crystal  space group  case  functional  remark  result
gas-phase dissociation Ru(C4H6)(CO) → Ru(CO) + 1,3-C4H6  -  ligand: butadiene  CCSD(T)//ωB97X-D3(BJ)  not checked against measurements; some of this molecule's thresholds have a large triples correction  bond dissociation energy at 0 K 2.77 eV
3C-SiC  F-43m  Nb on C's site, charge +3, Nb relaxed off the site, like an interstitial beside a vacancy, no free-carrier scattering, 1e20 defects/cm³  r2SCAN + T-matrix and Boltzmann transport  this method missed its lab check on dopants that give free carriers; the defect's scattering is probably a little low; may not be converged in the phonon mesh  κL reduction at room temperature 69 %; Δ(1/κ) at room temperature 4.4 m K/kW
the reaction NH3* + F* → NH2* + HF* on Si-terminated TaSi2(10-12)  -  -  RPBE//rev-vdW-DF2  not checked against measurements  ΔEr (each adsorbed species calculated separately) 0.67 eV
low-density amorphous InGaZnO4 (5.53 g/cm³)  -  O atom (bonded to 1 Ga and 3 Zn; 2.94 Å from the defect) at interstitial H (charge -1; as a hydroxyl; nearest metals Ga at 2.4 Å, Zn at 2.5 Å, Zn at 2.5 Å, Zn at 2.9 Å and Ga at 3.1 Å)  DFT (r2SCAN)  not checked against measurements; a learned potential made the glass; it may ionize in a larger cell; metals trap two of the electrons, and in HSE06 such forms are almost never as stable as charge +1; includes a lasting rearrangement of the glass; without the cell's charged background, about 0.2 eV higher per unit of positive charge; with the core hole its sign may differ  initial-state contribution to the O 1s binding energy shift from the average over O atoms in the defect-free film 0.53 eV; defect-induced initial-state shift in the O 1s binding energy of the same atom -0.27 eV
the gas-phase dissociative electron attachment e⁻ + WOCl4(OH2) → WOCl4⁻ + H2O  -  -  B2GP-PLYP-D3(BJ)//ωB97X-D3(BJ)  not checked against measurements  minimum energy thermochemically required for the reaction at 0 K -2.89 eV
wurtzite AlN with Cr on 16.7% of the cation sites  -  stress-free, one quasi-random Al40Cr8N48 cell  r2SCAN+rVV10  not checked against measurements  a-axis lattice parameter 3.141 Å; c-axis lattice parameter 4.942 Å
C  No. 227  Al_C, total spin moment of 1 μB in the 0 charge state and 0 μB in the -1 charge state  hybrid DFT (HSE06)  such values missed their lab check  emission FWHM at 0 K for electron capture in charge state 0 0.41 eV
gaseous BiMe3  -  name: trimethylbismuth  CCSD(T)//ωB97X-D3(BJ)  -  adiabatic IE 8.02 eV
amorphous SiO2 with a surface OH density of 4.1 nm⁻²  -  band of the antisymmetric C-H stretch of CH3 bonded to Si (6 modes per cell) at the reacting site after the step O-H* + SiMe3(OEt) → O-SiMe3* + EtOH, cell area 1.5 nm²  r2SCAN+rVV10  such values missed their lab check in r2SCAN+rVV10; one small patch, and a learned potential made the glass; the product may have lower forms  position of the band's lowest-lying mode in the harmonic approximation 3093 cm-1; harmonic wavenumber of the highest mode in the band 3114 cm-1
Zn_Al substitution at the Σ3 (112)[1-10] STGB in CsCl-type NiAl  -  solute coverage 1.24 atoms/nm²  DFT (PBEsol)  not checked against measurements  segregation energy at the most favourable site relative to the corresponding bulk NiAl site, negative if bound -0.19 eV
a (111) superlattice of rock-salt MgO and BeO  -  2 and 1 cation planes in turn, stress-free, space group Pc, pseudocubic axes a ≤ b ≤ c  r2SCAN+rVV10  not checked against measurements; the rock-salt cell is probably only metastable; the rock-salt cell is far from its ideal form; functionals give different space groups  cell length a 4.178 Å; b 4.178 Å; c-axis lattice constant 4.190 Å; formula unit volume Vfu 18.27 Å³; maximum deviation from 90° of the angles between lattice vectors 2.7 deg
amorphous oxide with a metal composition of In:Ga:Zn = 1:1:2  -  In atom (neighbours O at 2.02, 2.06 and 2.06 Å; H at 1.79 Å; nearest metal Ga at 3.16 Å; 1.79 Å from the defect) at an O vacancy holding two H (charge 0; as two H on metals; the missing O was bonded to 1 In, 1 Ga and 2 Zn; nearest metals In at 1.9 Å, Zn at 2.4 Å, Zn at 2.4 Å, Ga at 2.7 Å and Zn at 3.4 Å)  LAK on r2SCAN geometries  such values missed their lab check, which had only other elements; a learned potential made the glass; includes a lasting rearrangement of the glass  indium-115 quadrupolar coupling C_Q -188 MHz; asymmetry parameter η of the electric field gradient tensor 0.76
the reaction CH2NC* + O* → CHNC* + OH* on Mo(111)  -  -  rev-vdW-DF2  not checked against measurements  ΔEr (each adsorbed species calculated separately) 0.30 eV
a-HfO2 (6.7 OH/nm²)  -  surface O atom (bonded to 3 Hf, and to In of the adsorbate; 2.5 Å below the adsorbate-free surface's top heavy atom) beside intact adsorbed InMe3, areal coverage of 0.84 per square nanometer  r2SCAN ΔSCF on r2SCAN+rVV10 geometries  its lab check passed, but had no case like this; one small patch, and a learned potential made the glass  BE(O 1s) relative to E_vac of the surface prior to adsorption (single-line experimental calibration) 534.38 eV; O 1s binding energy shift relative to the substrate peak 0.03 eV; O 1s XPS shift due to initial-state effects, measured from the substrate's own peak 0.23 eV; final-state (screening) contribution to the O 1s binding energy shift from the substrate line -0.20 eV
amorphous oxide with a metal composition of In:Ga:Zn = 1:1:4  -  Zn atom (bonded to 4 O and 1 H; to 4 O without the defect; 2.23 Å from the defect) at an O vacancy holding one H (charge -1; as H on metal; the missing O was bonded to 1 In and 3 Zn; nearest metals Zn at 1.6 Å, Zn at 1.8 Å, In at 2.0 Å, Zn at 2.1 Å and Zn at 3.5 Å)  DFT (r2SCAN)  such values missed their lab check; a learned potential made the glass; it may ionize in a larger cell; metals trap two of the electrons, and in HSE06 such forms are almost never as stable as charge +1  ⁶⁷Zn NMR quadrupolar coupling parameter C_Q -19.6 MHz; asymmetry parameter η of the electric field gradient tensor 0.68
dissociation of adsorbed Al(CH3)F2 into adsorbed Al(CH3)F and F on Ru(0001)  -  -  harmonic transition-state theory on RPBE//rev-vdW-DF2  -  lg(k_fwd/s⁻¹) at 200 °C 3.4; lg(k_fwd/s⁻¹) at 300 °C 5.2; lg(k_fwd/s⁻¹) at 400 °C 6.4; log10(k_rev/s⁻¹) at 300 °C, per site at unit coverages 12.4; base-10 logarithm of the reactive sticking coefficient at 300 °C -7.2